DFT results

crystal & space group & system & theory & result \\
\hline
chromium rhodium nitride Cr$_2$RhN & R3m, no. 160 & (11$\bar{2}$0) surface plane, 8.0 Å film & DFT (PBEsol) & specific surface energy 2.89 J/m² \\
intermetallic Ta$_8$Pt & Fmmm, no. 69 & - & DFT (PBEsol) & θ$_D$ from elastic constants 263.8 K \\